According to PBEsol on HSE06 geometries, the (O_i + Zr_Si) complex in low quartz (silica) (charge +2, spin 1, about C1 symmetry, nucleus: O with 1 O at 1.22 Å, part of the defect and with the most spin) has an isotropic ¹⁷O hyperfine coupling a of -13.2 MHz, an axial ¹⁷O hyperfine coupling b (A∥ = a + 2b) of 49.6 MHz, a quadrupole coupling eQVzz/h of ¹⁷O of -9.02 MHz and a net spin on the atom (in its Voronoi cell) of 1.081 electrons.
At the PBEsol on HSE06 geometries level, the (F_O + C_O) complex in monoclinic hafnium oxide (charge 0, spin 1/2, on the O site with 4 Hf at a mean 2.20 Å and the O site with 3 Hf at a mean 2.08 Å, about C1 symmetry, nucleus: O with 4 Hf at 2.13 to 2.27 Å, 2.75 Å from the atom with the most spin) (remark: this charge is never the stable one) shows an isotropic ¹⁷O hyperfine coupling a of -11.0 MHz, an axial ¹⁷O hyperfine coupling b (A∥ = a + 2b) of -6.88 MHz and a net spin on the atom (in its Voronoi cell) of 0.046 electrons.